{"compound": "MgMo2O8Zn", "space_group": "P2, No. 3", "system": "Ta substitutional on Mo (site 1 of 2), on 1 of 4 sublattice sites", "method": "DFT-PBEsol", "calculated widest gap near the Fermi level [eV]": 2.493, "calculated gap between filled and empty levels [eV]": 0.000}
{"compound": "Co14IrPt", "space_group": "P4/mmm, No. 123", "method": "DFT (r2SCAN)", "density of states within about 0.4 eV of the Fermi level [states/eV per atom]": 0.819, "spin polarisation near the Fermi level [%]": -65.71, "largest spin moment on one atom [μB]": 1.985}
{"compound": "La2P2Pd5", "space_group": "P4/mmm, No. 123", "system": "neutral C interstitial defect, 36-atom supercell", "method": "hybrid DFT (HSE06)", "density of states within about 0.4 eV of the Fermi level [states/eV per atom]": 0.259}
{"compound": "PdSnTe4", "space_group": "P2/m, No. 10", "system": "neutral vacant Te site (6-fold site), 24-atom supercell", "method": "DFT (r2SCAN)", "density of states within about 0.4 eV of the Fermi level [states/eV per atom]": 0.434}
{"compound": "Ga2Sc5Te", "space_group": "Fmmm, No. 69", "system": "Zn substitutional on Ga, on 1 of 8 sublattice sites", "method": "DFT-PBEsol", "substitution energy [eV]": 0.72}
{"compound": "HfCrCo", "space_group": "Amm2", "system": "neutral Cr vacancy (next to 2 Co, 4 Cr and 6 Hf), 36-atom cell, from the pure elements", "method": "PET-OMat-S (machine-learned potential)", "formation energy [eV]": 2.51}
{"compound": "CuS4Zn3", "space_group": "P-43m, No. 215", "method": "hybrid DFT (HSE06)", "calculated band gap [eV]": 0.00}
{"compound": "CaLa4Y", "space_group": "P4/mmm", "method": "DFT-PBEsol", "density of states within about 0.2 eV of the Fermi level [states/eV per atom]": 1.401, "shear modulus (Hill average) [GPa]": 16.83, "Young's modulus (Hill average) [GPa]": 41.89, "elastic constant C11 [GPa]": 56.60, "elastic constant C12 [GPa]": 3.47, "elastic constant C13 [GPa]": 21.09}
{"compound": "Al5As5In2P2", "space_group": "Cm, No. 8", "system": "neutral vacant Al site (site 1 of 5), 42-atom cell, μ_i = μ_i(pure element)", "method": "SCAN+rVV10", "remark": "doubtful: it includes the strain energy of another functional's geometry", "formation energy [eV]": 4.60}
{"compound": "La2Sb (101) surface", "space_group": "P4/nmm, No. 129", "system": "film thickness 8.2 Å", "method": "r2SCAN+SOC", "density of states within about 0.2 eV of the Fermi level [states/eV per atom]": 1.150}
{"compound": "pyrochlore-type indium pyrosilicate", "system": "W substitutional on In, on 1 of 8 sublattice sites", "method": "r2SCAN+rVV10", "remark": "doubtful: the moment doesn't fit the electron count, so bands are partly filled on this k-mesh", "net spin moment of the cell [μB]": 1.111, "largest spin moment on one atom [μB]": 0.634}
{"compound": "delta-lithium metaaluminate (110) surface", "system": "film thickness 6.9 Å", "method": "SCAN+rVV10", "remark": "doubtful: it includes the strain energy of another functional's geometry", "surface energy [J/m²]": 2.45}